Simulation summary

Within DFT (PBEsol), S substituting for As (next to 1 Al and 3 Ga) in GaAl2As3 in P3m1 (1 in 12) is found to have a calculated widest DOS gap near the Fermi level E$_F$ of 0.727 eV and a calculated gap between the highest occupied and lowest unoccupied levels of 0.000 eV. The point defect Pd$_\text{Si}$ in K2NiF4-type Ca$_2$O$_4$Si (substitution level 1/5) was studied in HSE06 hybrid DFT, where its calculated widest DOS gap near the Fermi level E$_F$ equals 3.512 eV and its calculated gap between the highest occupied and lowest unoccupied levels equals 3.512 eV. Ge$_4$SeSn$_2$Te$_5$ in Pm was studied in HISS+SOC, where its calculated widest DOS gap near the Fermi level E$_F$ equals 0.271 eV and its calculated gap between the highest occupied and lowest unoccupied levels equals 0.271 eV. The point defect W$_\text{Y}$ (q = 0) in LiO$_8$W$_2$Y in P2/c (supercell size: 48 atoms) was studied in PBE0, where its calculated widest DOS gap near the Fermi level E$_F$ equals 2.975 eV, its calculated gap between the highest occupied and lowest unoccupied levels equals 2.322 eV, its total spin moment per cell equals 3 Bohr magnetons and its highest spin magnetic moment among all atomic sites equals 2.081 Bohr magnetons.